a shorted capacitor of polar (Pca21) Hf0.5Zr0.5O2 (001) between Pd(110) electrodes, 8 cation planes thick, ordered alloy, fcc Pd strained to fit the film, abrupt single-domain model, polarization counted from cubic fluorite / r²SCAN+rVV10 (remark: not checked against measurements) / lower principal strain of the electrode to fit the film (positive if tensile): -4.9 % / higher principal strain of the electrode to fit the film (positive if tensile): -3.1 %
(0001)-oriented WZ GaN between two shorted LaNiO3(001) electrodes terminated by NiO2 planes, 8 cation planes thick, cubic perovskite LaNiO3 strained to fit the film, single domain / r²SCAN+rVV10 (remark: not checked against measurements) / lower principal strain of the electrode to fit the film (positive if tensile): -1.2 % / higher principal strain of the electrode to fit the film (positive if tensile): 2.7 %
wurtzite Al0.86B0.14N(0001) slab between two WSi2(110) contacts held at equal potential, 8 cation planes thick, ordered alloy with zigzag chains of the rarer cation, tetragonal WSi2 strained to fit the film, single domain / r²SCAN+rVV10 (remark: not checked against measurements) / lower principal strain of the electrode to fit the film (positive if tensile): 2.1 % / higher principal strain of the electrode to fit the film (positive if tensile): 3.1 %
wurtzite-phase ZnO (0001) layer between two grounded Hf-terminated HfN (111) contacts, 8 cation planes thick, rock-salt HfN strained to fit the film, single domain / r²SCAN+rVV10 (remark: not checked against measurements) / lower principal strain of the electrode to fit the film (positive if tensile): 1.1 % / higher principal strain of the electrode to fit the film (positive if tensile): 1.1 %